At the r2SCAN level, BaThFe6Ir2Sb24 (R-3) shows a bulk modulus B0 of 98 GPa. According to phonons alone in r2SCAN, at 300 K, Ni3InGe2 (P6/mmm) (spin-orbit: if heavy) has a phonon-limited electrical resistivity at room temperature (r2SCAN, including any spin-orbit correction) of 12.91 micro-ohm cm and an electron λ_mfp (300 K, r2SCAN, any SOC correction applied) of 12.4 nm. At the r2SCAN level, Sc4In2O9 (P-3c1) shows a volume per atom of 12.1 Å³/atom. According to r2SCAN, Reuss's bound at 300 K, NiS (Fm-3m) has a bulk modulus in the Reuss approximation at room temperature from the r2SCAN meta-GGA of 104.1 GPa. Measurements on NiS (phase not stated) find a bulk modulus of 156 GPa. At the r2SCAN+U level, Ba3CdCo2O6 (C2) shows a r2SCAN+U BTE phonon MFP at 50% thermal conductivity accumulation at room temperature of 25.2 nm and a four-phonon scattering fraction for heat-carrying modes at room temperature from the Boltzmann transport equation with r2SCAN+U of 14.0 %. According to HSE06, on the structure from r2SCAN, Na2Si2O5 (P21) has a high-frequency dielectric constant (HSE06) of 2.25. At the PBEsol level, Y2PaRh2 (C2/c) shows a volume per atom of 22.9 Å³/atom. According to r2SCAN, Tl8CaO5 (R-3m) has a magnetic moment per atom of 0.00 μB per atom.